Computed values

Q: What does DFT-HSE06 give for a B interstitial defect in CuAu-I Ga0.5Al0.5As (atomically ordered alloy)?
A: The distance from the B atom to its nearest neighbour, Ga (charge +1) is 1.96 Å and the distance from the B atom to its nearest neighbour, As (charge -1) is 1.95 Å.

Task: estimate the DFT-HSE06 result for a B-on-N substitution in ordered Ga0.125Al0.875N [No. 8] (chemically ordered alloy, 4b position with a first shell of 3 Al and 1 Ga at a mean radius of 1.90 Å) (remark: this charge state isn't settled).
Answer: distance from the B atom to its nearest neighbour, Ga (charge 0) 1.98 Å, displacement of the B atom from the lattice site (charge 0) 0.09 Å, distance from the B atom to its nearest neighbour, Ga (charge -1) 1.95 Å, displacement of the B atom from the lattice site (charge -1) 0.06 Å, distance from the B atom to its nearest neighbour, Ga (charge -2) 1.91 Å and displacement of the B atom from the lattice site (charge -2) 0.08 Å